Crystal & Space group & Functional & Resistivity–mean free path product along the worst axis [×10⁻¹⁶ Ω m²] \\
\hline
orthorhombic Nb$_2$PtAu intermetallic & Cmmm, #65 & r2SCAN & 12.4 \\